r2SCAN predicts that InPt$_{4}$Rh (space group C2/m, no. 12) has a reflectance (450 nm) of 63 %, a reflectance (550 nm) of 67 %, a reflectance (633 nm) of 69 % and a reflectance (650 nm) of 69 %.